Simulation summary

When an O atom (bonded to 4 In; 2.84 Å from the defect) at an O vacancy (charge +2; the missing O was bonded to 4 In; nearest metals In at 1.8 Å, In at 2.4 Å, In at 2.9 Å, In at 3.0 Å and Zn at 3.2 Å) in amorphous ternary oxide containing indium and zinc in a mole ratio of 5 to 1 is calculated with r2SCAN (remark: such values missed their lab check; a learned potential made the glass), the oxygen-17 quadrupolar coupling C_Q is -2.49 MHz and the quadrupole asymmetry parameter η is 0.66.

We ran PBEsol ΔSCF on r²SCAN+rVV10 geometries on a surface F atom (bonded to 2 Hf; 0.2 Å below the adsorbate-free surface's top heavy atom) beside intact adsorbed ZrCp(NMe2)3 on fluorinated monoclinic HfO2(-111), with 18.3 F per nm² (coverage 0.76 per nm²) (remark: its lab check passed, but had no case like this; the surface is metastable, as it has a lower form; partly dissociated, with a bond stretched by over 18%; a bond of the surface opens) and found that its binding energy E_b of the fluorine 1s level with respect to the vacuum level of the surface without adsorbates (calibrated to one measured line) is 692.39 eV.

We ran r²SCAN+rVV10//rev-vdW-DF2 on the reaction Co(EtCp)2* → Co(cyclo[C(CHCH3)CHCHCHCH])(EtCp)* + H* on Si-terminated CoSi2(111) precovered with 4.0 CH3 per nm² (1.49 nm² cell) (remark: the same calculation in rev-vdW-DF2 missed its lab check on clean surfaces' barriers; includes a transfer of charge that depends on the cell, and is probably overstated) and found that its transition-state energy relative to the adsorbed reactant is 1.17 eV.

We ran HSE06 on Sn replacing Ga near the interface of an amorphous HfO₂ layer on amorphous InGa₃Zn₂O₈ (a-InGa₃Zn₂O₈ side, 1.4 Å from interface 1, site with 5 O nearest neighbors) (remark: one site in one model) and found that its net spin polarization N↑ − N↓ in charge state +1 is 0.00 μB, its shortest bond distance from the Sn atom, to a neighbouring O, charge state +1 is 2.024 Å and its intrinsic atomic orbital (IAO) partial charge of Sn in charge state +1 is 1.70 e.

We ran harmonic transition-state theory on rev-vdW-DF2 on bond scission in Ru(CO)₄* to give Ru(CO)₃* and CO* on Ru(0001) with a pre-existing NH adlayer of density 7.9 nm⁻² (cell cross-section 1.02 nm^2) (remark: this method missed its lab check on clean surfaces' barriers; the layer rearranges into a higher form than its reference, and a lower one may exist; may be too fast, as any rise to the separated fragments isn't counted) and found that its log10 of the reactive sticking coefficient at 300 °C, neglecting site blocking by the layer is 0.0.

We ran r²SCAN+rVV10 on rescaled r²SCAN geometries on one B atom captured by the P monovacancy in hexagonal MoP [P6̄m2] (B adjacent to 6 Mo, counting the cost of creating the vacancy, α-rhombohedral boron as B source, pure P as sink for the removed atom) (remark: not checked against measurements) and found that its solution energy without ZPE correction is 1.27 eV.

We ran r²SCAN on HSE06 geometries on the (Mg(Al) + Si(Al)) complex in sapphire (Al₂O₃) (charge -1, spin 1/2, about C1 symmetry, nucleus: Mg with 6 O at 1.94 to 2.09 Å, part of the defect, 3.11 Å from the atom with the most spin) (remark: this charge is never the stable one) and found that its ²⁵Mg nuclear quadrupole coupling constant is 3.48 MHz and its integrated spin magnetization in the atom's Voronoi volume is 0.001 electrons.

When a slab model of the orthorhombic Pca21 Hf₀.₅Zr₀.₅O₂ (101) surface (free-standing, 8 cation layers) (polarization along c, alternating Hf/Zr cation planes, 37 Å² surface cell with 1 O added per face in a peroxo configuration) is calculated with PBEsol on r²SCAN+rVV10 geometries (remark: not checked against measurements; it may have no barrier to the lower form; only metastable), the E_vac at the face with positive polarisation charge referenced to E_vac at the face with negative polarisation charge is -2.07 eV.

We ran r²SCAN on PBEsol geometries on interstitial He at the 1/2⟨111⟩ screw dislocation in Ta [Im-3m] (Burgers vector 1/2⟨111⟩, line along ⟨111⟩, one defect per 8.5 Å of line) (remark: this method missed its lab check) and found that its binding energy to the dislocation (positive = attractive) is 0.03 eV.

We ran r2SCAN on a Ga atom (neighbours O at 1.90, 1.95, 1.95 and 2.01 Å; H at 1.59 Å; nearest metal Ga at 2.92 Å; 1.59 Å from the defect) at interstitial H (charge -1; as H on metal; nearest metals Ga at 1.6 Å, Zn at 2.5 Å, Zn at 3.0 Å, Zn at 3.1 Å and Zn at 3.2 Å) in amorphous ternary oxide containing gallium and zinc in a mole ratio of 2 to 1 (remark: not checked against measurements; a learned potential made the glass; usually not the lowest form at this charge; without the cell's charged background, about 0.2 eV higher per unit of positive charge; with the core hole its sign may differ) and found that its Ga 1s BE shift (initial state only) vs. mean Ga BE of the defect-free film is -0.65 eV and its ΔE_B(Ga 1s, initial state) with respect to the same site in the defect-free cell is -0.61 eV.

We ran LDA on r²SCAN+rVV10 geometries on a freestanding (001)-oriented antipolar Pbca ZrO₂ thin film with a thickness of 6 cation layers (orientation indexed to a 10.1 × 5.3 × 5.1 Å cell, clean slab, 1 substitutional Si at Zr sites in each 53 Å² lateral cell, dopants in cation layer 1 from the surface) (remark: the same calculation in r2SCAN+rVV10 missed its lab check) and found that its segregation energy relative to the film center (negative = favorable) is -2.470 eV per Si.

When β-Si₃N₄(0001) with 6.0 OH and 6.0 NH per nm², after adsorbing 5.3 HCl per nm² (1.50 nm^2 surface supercell) is calculated with RPBE//r²SCAN+rVV10 (remark: a rebuilt layer, which a real surface needn't reach; the starting surface has a lower form), the ΔE_vac vs. the unmodified surface (referenced to the potential deep in the slab) is 0.59 eV.

When a Zn atom (bonded to 4 O; 3.44 Å from the defect) at an O vacancy holding two H (charge 0; as two H on metals; the missing O was bonded to 2 In and 2 Zn; nearest metals Zn at 1.8 Å, In at 2.2 Å, In at 2.4 Å, Zn at 2.6 Å and Ga at 3.3 Å) in amorphous In-Ga-Zn oxide (In:Ga:Zn = 1:1:2) is calculated with r2SCAN (remark: not checked against measurements; a learned potential made the glass; with the core hole its sign may differ), the Zn 1s BE shift (initial state only) vs. mean Zn BE of the defect-free film is 0.23 eV and the ΔE_B(Zn 1s, initial state) with respect to the same site in the defect-free cell is 0.03 eV.

When an O atom (bonded to 4 Zn at 1.97 to 1.98 Å) in amorphous ternary oxide containing gallium and zinc in a mole ratio of 1 to 5 (undefected host, quenched structure no. 7) is calculated with HSE06 on r²SCAN geometries (remark: such values missed their lab check; a learned potential made the glass), the oxygen-17 quadrupolar coupling C_Q is -1.83 MHz.

When Ge incorporated on the Si sublattice adjacent to vanadium incorporated on the Si sublattice in 4H-SiC (4H polytype, charge 0, spin 1/2, on the hexagonal site of Si and the quasi-cubic site of Si, about Cs symmetry, nucleus: V with 4 C at 1.95 to 1.98 Å, part of the defect and with the most spin) is calculated with PBEsol on HSE06 geometries (remark: transition-metal guests' couplings missed their lab check; the orbital term is left out, and may be large), the A_iso(⁵¹V) is -59.1 MHz and the ⁵¹V anisotropic hyperfine coupling constant b (A_∥ = A_iso + 2b) is -82.6 MHz.

We ran PBEsol on Pca21 Hf₀.₅Zr₀.₅O₂ with Se replacing 3.12% of the anions (σ = 0, Hf₁₆Zr₁₆O₆₂Se₂ SQS (one configuration), homogeneous P reversal through Pbcm, O anions traversing the metal planes) (remark: the same calculation in r2SCAN+rVV10 missed its lab check; real films switch at far lower fields) and found that its intrinsic coercive field for forward switching, from the steepest slope of the energy path is 12.2 MV/cm and its intrinsic coercive field from max. dE/dP along the path, backward switching is 13.3 MV/cm.

We ran HSE06 ΔSCF on r²SCAN+rVV10 geometries on a C atom (bonded to 2 C and F, and to Zr of the surface) of intact adsorbed hexafluorobutadiene on hydroxylated m-ZrO₂(1̄11) at a bridging OH coverage of 4.5 nm⁻² (θ = 0.75 nm⁻²) (remark: its lab check passed, but had no case like this) and found that its binding energy E_b of the carbon 1s level with respect to the vacuum level of the surface without adsorbates (calibrated to one measured line) is 290.69 eV.

We ran HSE06 on r²SCAN geometries on an O atom (bonded to 2 Ga and 1 Zn; 2.16 Å from the defect) at interstitial H (charge +1; as a hydroxyl; nearest metals Ga at 2.4 Å, Zn at 2.6 Å, Ga at 2.7 Å, Zn at 2.9 Å and Ga at 3.1 Å) in amorphous Ga-Zn oxide (Ga:Zn = 1:1) (remark: such values missed their lab check; a learned potential made the glass; the sign means little, as η is near 1) and found that its oxygen-17 quadrupolar coupling C_Q is 3.16 MHz.

When vanadium incorporated on the Al sublattice in monoclinic YAl₃N₄ [Cm] (alloy with ordered site occupancy, 2a crystallographic site with 4 adjacent nitrogen atoms, 1.95 Å away on average) is calculated with r²SCAN with HSE06 band edges (remark: less sure for a partly filled d or f shell; the host's gap may be too narrow; this method missed its lab check), the (+2/+1) level relative to the valence band maximum is 1.63 eV, the (+2/+1) level's depth below the conduction band minimum is 2.08 eV, the (+1/0) level relative to the valence band maximum is 2.16 eV and the (+1/0) level's depth below the conduction band minimum is 1.55 eV.

We ran r2SCAN on a Zn atom (bonded to 4 O; 3.68 Å from the defect) at an O vacancy (charge +2; the missing O was bonded to 1 In, 1 Ga and 2 Zn; nearest metals Zn at 1.9 Å, Zn at 2.2 Å, Ga at 2.4 Å, In at 2.6 Å and Zn at 3.1 Å) in amorphous oxide with a metal composition of In:Ga:Zn = 5:1:6 (remark: such values missed their lab check; a learned potential made the glass) and found that its ⁶⁷Zn quadrupole coupling C_Q (eQV_zz/h) is 28.8 MHz and its quadrupole asymmetry parameter η is 0.45.

When Sb-doped MgZnO₂ (Pmc2₁), 12.5% Sb_Mg, 2.6×10²¹ cm⁻³ (ordered alloy, periodic neutral dopants, undoped r2SCAN lattice, site symmetry m, no SOC) is calculated with HSE06 on r²SCAN geometries (remark: not checked against measurements; the host is distorted throughout the cell; another form is close in energy, and other methods may prefer it), the mean energy of the minority-spin Sb p level in the conduction band (above the valence band edge) is 5.44 eV, the bottom of the minority-spin Sb p level in the conduction band (above the valence band edge) is 4.79 eV, the top of the minority-spin Sb p level in the conduction band (above the valence band edge) is 6.19 eV, the filling of the minority-spin Sb p level in the conduction band is 0.0 % and the share on Sb of the minority-spin Sb p level in the conduction band is 41 %.

We ran HISS on an interstitial N2 molecule in amorphous In-Ga-Zn oxide (In:Ga:Zn = 2:2:1) (mean over sites beside voids) (remark: a learned potential made the glass; not checked against measurements; a lower hop is often missed; one hop doesn't show how mobile it is; the sites that gave a value needn't be typical) and found that its minimum energy barrier for one N₂ hop to another site at charge 0 is 1.31 eV.

When Si–N bond cleavage in SiF₃-NHSi(CH₃)₃ (a cluster model of SiCN) by HF₂⁻ in aqueous solution (associative alternative to the lowest reaction path identified, at 1 M etchant with 3 more explicit waters) is calculated with r²SCAN-D4/SMD//B3LYP-D4 (remark: this method missed its lab check; rough, as a constrained structure stands in for a saddle; ωB97M-V's Si-N barriers are far below those from measured etch rates), the overall free-energy barrier ΔG‡ (25 °C, largest climb from the reactants or any earlier minimum) is 34.8 kJ/mol.

When a near-interface interstitial H atom in the pseudomorphic Al₀.₂₅Ga₀.₇₅As-on-GaAs(001) stack (in the GaAs, 0.1 Å from interface 1, relaxed at charge +1 with bonds to 1 As + 1 Ga and at charge -1 with bonds to 1 Ga) is calculated with TASK (remark: one site in one model; shallow levels aren't counted), the stable defect charge at E_F − E_V = 0, with E_V that of GaAs is 1 e and the stable charge state for the Fermi level at the GaAs conduction band minimum is -1 e.